Calculated properties

interstitial B at the coincidence interface of B20 CoSi(001) with two sheets of graphene, preferred site, 1 solute/0.77 nm², 4:15 surface cells, twisted by 15°, graphene strained by 0.8% and -3% in plane / r2SCAN+rVV10 (remark: an idealized interface, with no sites tried inside the graphene; r2SCAN probably overstates its magnetism; may not be fully relaxed; the host has moments that may be an artifact; the interface was relaxed in a higher electronic state) / nearest Co neighbor distance of the B solute: 2.00 Å / nearest Si neighbor distance of the B solute: 2.03 Å / Bader partial charge of the B impurity atom: -0.90 e / volume of the Voronoi polyhedron around the B solute: 8.3 Å^3